Calculated properties

Task: estimate the LDA result for Cu2CaSnSe3S [#8].
Answer: electron effective mass m* 0.10 m0

Q: What does SevenNet-l3i5+D3(BJ) (machine-learned potential) give for LuNbS4 [#15]?
A: The K0 is 75 GPa.